Calculated properties

* In4P2AsSb (space group I-42m, No. 121): DFT (r2SCAN) (remark: doubtful: the gap is so narrow that the bands may be inverted) hole mass (harmonic mean over directions) 0.060 m_e
* GeSe2 (space group Ibam, No. 72): r2SCAN+rVV10 (remark: doubtful) hole mass (harmonic mean over directions) 1.412 m_e
* Mg2InGa3O8 (space group R-3m, No. 166), (0001) in-plane biaxial strain of -0.8%: DFT (r2SCAN) (remark: doubtful) hole mass (harmonic mean over directions) 1.531 m_e
* MgGeO2 (space group Cmc21), +1.5% uniaxial strain along [010]: rev-vdW-DF2 hole mass (harmonic mean over directions) 0.992 m_e, energy relative to the unstrained cell 0.487 meV/atom, uniaxial stress, positive in tension 1.051 GPa
* K2SeO (space group P63mc, No. 186): TPSS hole mass (harmonic mean over directions) 1.103 m_e
* YAlO3 (space group R-3c, No. 167): WC hole mass (harmonic mean over directions) 0.930 m_e
* Sr2SnTiO6 (space group Fm-3m, No. 225): DFT-PBE hole mass (harmonic mean over directions) 1.146 m_e
* Ge3Si3N8 (space group Pm, No. 6), sheared by +1.5% between the [100] and [010] axes: DFT-PBE hole mass (harmonic mean over directions) 1.204 m_e, energy relative to the unstrained cell 0.642 meV/atom, shear stress 1.171 GPa
* CdInAlO4 (space group R3m, No. 160), +1% [0001] uniaxial strain: DFT-PBE (remark: doubtful: the differences between the cells may be largely numerical noise or rounding) hole mass (harmonic mean over directions) 2.823 m_e
* B1 ZnO: DFT-PBE hole mass (harmonic mean over directions) 0.788 m_e [experimental value: ZnO (P63mc): hole mass = 0.59 m_e (overall value)]
* ZnIn2SiO6 (space group I4/m, No. 87): r2SCAN+D3(BJ) (remark: doubtful) hole mass (harmonic mean over directions) 1.365 m_e
* KAlMo2O8 (space group P-3m1, No. 164), (0001) in-plane biaxial strain of -1.2%: DFT-PBE (remark: doubtful) hole mass (harmonic mean over directions) 2.630 m_e